Calculated properties

| crystal | space group | functional | result |
|---|---|---|---|
| La4RhGe | C2/c | r2SCAN meta-GGA | electrons per atom (filled shells, Ge 4s) 1.4; band centre from the Fermi level (filled shells, Ge 4s) -8.00 eV; electrons per atom (filled shells, Ge 4p) 2.9; band centre from the Fermi level (filled shells, Ge 4p) -1.85 eV |
| BaCaMg | Imma | r2SCAN meta-GGA | bulk modulus 16 GPa |
| TiGaAl2 | I4/mmm | r2SCAN meta-GGA | reflectance (450 nm) 53 %; reflectance (550 nm) 56 %; reflectance (633 nm) 50 %; reflectance (650 nm) 49 % |
| BaRhPtIn2 | P4/nmm | r2SCAN meta-GGA | mean Bader charge (Ba) 1.30 e; mean Bader charge (Rh) -0.80 e; mean Bader charge (Pt) -1.35 e; mean Bader charge (In) 0.43 e |
| Rb2Pu2SnSe6 | C2/m | r²SCAN+rVV10 | magnetisation 0.32 T; spin polarisation at Fermi level 99 % |
| Ni12IrZn3 | P4/mmm | r2SCAN meta-GGA | magnetisation 0.44 T; spin polarisation at Fermi level -61 % |
| TlScTe2 | R-3m | r²SCAN+rVV10 | hole mass (in the ab plane) 0.28 m_e; hole mass (along c) 0.12 m_e |
| Rb2K3TlBr6 | C2/m | r²SCAN+rVV10 | energy above hull 9 meV/atom; cohesive energy 3.11 eV/atom; density 3.66 g/cm³; formation energy with spin-orbit coupling -1.785 eV/atom |